Computed values

trigonal MnTiAsSb (P3m1, trigonal) by GGA-PBEsol => N(E) within ~0.2 eV of EF 0.686 states/eV per atom, Fermi velocity averaged over the Fermi surface 3.202 10⁵ m/s, spin polarization around the Fermi energy 9.89 %, maximum local spin moment 3.114 Bohr magnetons
monoclinic CoNiAl2 (P2_1, monoclinic), (001)-oriented surface, 9.1 Å thin film by GGA-PBE => N(E) within ~0.2 eV of EF 0.628 states/eV per atom